Calculated properties

We ran GGA-PBEsol on Co4GeSi3 (R3) (+1.5% uniaxial strain along [0001]) and found that its energy difference ΔE with respect to the unstrained lattice is 2.141 meV atom⁻¹ and its σ (uniaxial, tension positive) is 4.267 GPa.